{"compound": "one Cu atom on free-standing monolayer 1H-WSe2 with one W vacancy", "system": "where it lands from above, in a periodic sheet of 80 atoms", "method": "HSE06+rVV10 on r2SCAN+rVV10 geometries", "highest occupied level relative to vacuum on the atom side [eV]": -5.28, "E_LUMO − E_vac (atom side) [eV]": -4.58}